First-principles data

When Cd substituting for Al in AuAlS2 [Ibam] (1 in 8) is calculated with rev-vdW-DF2, the energy of substitution is 2.17 eV.
When a neutral As vacancy defect (site 3 of 3) in Al4InP2As3 [Cm, #8] (30-atom supercell, elemental reference states) is calculated with PBEsol, the E_form is 4.03 eV.
We ran r2SCAN on Ni-site Au in spinel Ni2GeO4 (substituted fraction x = 1/8) and found that its unit-cell edge length a is 8.323 Å, its average distance from the dopant site to its 6 nearest neighbors is 2.264 Å and its relative change in volume per atom is 3.696 %.
We ran r2SCAN+D3(BJ) on VNb3Se8 [Imm2, #44] (remark: doubtful) and found that its excess enthalpy over a mechanical mixture of P63/mmc NbSe2 and P63/mmc VSe2 is -12.07 meV atom⁻¹.
When Fe-site Cu in TlFe2Se2 [I4/mmm, #139] (substituted fraction x = 1/10) is calculated with r2SCAN (remark: doubtful: the cells may differ in a second way, such as a distortion that only some of them made, so their differences needn't come from the stated change), the energy of substitution is -0.85 eV.
We ran vdW-DF-cx on Y substituting for La in La2RuNi3 [R-3m] (1 in 8) (remark: doubtful: it includes the strain energy of another functional's geometry) and found that its energy of substitution is -0.37 eV.
We ran r2SCAN on Cd substituting for Mg (site 1 of 3) in SrMg6Ga2 [P4/mmm] (1 in 24) and found that its energy of substitution is -0.32 eV.
We ran PBEsol on Ga5Rh3 [P-1, #2] and found that its D(E) averaged from about 0.4 eV below to about 0.4 eV above E_F is 0.294 states/eV per atom.
We ran optB88-vdW on TaMoS2Se2 [Pmc21] and found that its D(E) averaged from about 0.4 eV below to about 0.4 eV above E_F is 0.522 states/eV per atom.
When Ga substituting for Si (site 2 of 3) in Mg9Si5 [P63/m] (1 in 10) is calculated with PBEsol+D3 (remark: doubtful: it includes the strain energy of another functional's geometry), the energy of substitution is 0.16 eV.
When InSbSe2(11-20) surface [R-3m, #166] (6.2 Å thick) is calculated with PBEsol, the E_vac − E_F is 4.01 eV.
When ScLaO3 [R3c, #161] is calculated with MACE-MPA-0 (machine-learned potential) (remark: doubtful: the cell and its end members may not have kept one structure), the excess enthalpy over a mechanical mixture of R-3c La2O3 and R-3c Sc2O3 is -51.61 meV atom⁻¹.
We ran r2SCAN+rVV10 on Y2SiSe(11-20) surface [R-3m, #166] (6.1 Å thick) and found that its E_vac − E_F is 3.71 eV.
We ran MGGAC on neutral Al on the Sb site in AlIn3P3Sb [Pm, #6] (periodic cell with 32 atoms) (remark: doubtful: the k-points may have missed a band edge, or a crossing of bands) and found that its calculated largest E_g near the Fermi energy is 0.566 eV and its calculated occupied-unoccupied gap is 0.566 eV.
We ran r2SCAN+rVV10 on Cs2NaCrF6 [Fm-3m] and found that its largest single-site spin moment (m_max) is 2.556 μB.
We ran HSE06 on Ge-site Ga in AuYCaGe [F-43m, #216] (substituted fraction x = 1/8) and found that its energy of substitution is 0.14 eV.
When a neutral Zr vacancy defect in a sheet of ZrCl (periodic cell with 36 atoms) is calculated with r2SCAN+SOC (remark: doubtful), the E_vac − E_F is 4.62 eV.
We ran r2SCAN on Cu-site Cd in AlCuPt2 [P4/mmm, #123] (substituted fraction x = 1/8) and found that its D(E) averaged from about 0.4 eV below to about 0.4 eV above E_F is 0.200 states/eV per atom.
When CaV2Ga4 [I4/mmm] is calculated with PBEsol, the lowest optical phonon frequency at Γ (imaginary shown as negative) is 116.6 cm-1.
When SnNi2Zr2(100) surface [P4_2/mnm, #136] (14.0 Å thick) is calculated with PBEsol, the D(E) averaged from about 0.2 eV below to about 0.2 eV above E_F is 0.705 states/eV per atom.
When GaZnTi(11-20) surface [P-6m2, #187] (4.2 Å thick) is calculated with rev-vdW-DF2, the D(E) averaged from about 0.2 eV below to about 0.2 eV above E_F is 1.292 states/eV per atom.
When Ni4Ir2TiHfGe4 [I4mm, #107] is calculated with PBEsol (remark: doubtful: the cell and its end members may not have kept one structure), the excess enthalpy over a mechanical mixture of P4mm TiIrNi2Ge2 and P4mm HfIrNi2Ge2 is 3.748 meV atom⁻¹.
When a neutral Ga interstitial in AlGaPSb [P-4m2, #115] (periodic cell with 32 atoms) is calculated with HSE06, the calculated largest E_g near the Fermi energy is 0.709 eV and the calculated occupied-unoccupied gap is 0.000 eV.
When CdFrP(100) surface [P4/nmm, #129] (11.2 Å thick) is calculated with HSE06, the ionization potential is 3.24 eV.
We ran r2SCAN on a neutral Se interstitial in CdHg5Se2Te4 [Cm] (36-atom cell) and found that its calculated occupied-unoccupied gap is 0.000 eV.
We ran HSE06+D3 on a two-dimensional crystal of Sn3TiS3Se5 [Pm, #6] (thickness of 2 layers) and found that its calculated band gap E_g is 0.84 eV.
We ran revTPSS on SnPb2S3(010) surface [Pmmn, #59] (18.6 Å thick) and found that its ionization potential is 4.16 eV.
When NbMo3Co4Si4 [Pm] is calculated with r2SCAN, the mean interatomic distance between niobium and its 11 nearest neighbouring atoms is 2.706 Å and the mean interatomic distance between molybdenum and its 11 nearest neighbouring atoms is 2.691 Å.
We ran HISS on Ni-site Al in Ni3C [R-3c, #167] (with 16.7% aluminum) and found that its D(E) averaged from about 0.4 eV below to about 0.4 eV above E_F is 0.236 states/eV per atom.
When Ir3Sc4 [R-3m, #166] is calculated with PET-OMat-S (machine-learned potential), the ΔE_f is -0.92 eV atom⁻¹.
When a neutral Ba vacancy defect in Sn2Mg6Ba [P4/mmm, #123] (36-atom supercell, elemental reference states) is calculated with rev-vdW-DF2 (remark: doubtful: it includes the strain energy of another functional's geometry), the E_form is 3.17 eV.
We ran vdW-DF2 on the (100) surface of Co4Ni3 [Immm] (6.1 Å film) and found that its D(E) averaged from about 0.2 eV below to about 0.2 eV above E_F is 1.164 states/eV per atom, its spin polarization around the Fermi energy is -69.95 % and its largest single-site spin moment (m_max) is 1.809 μB.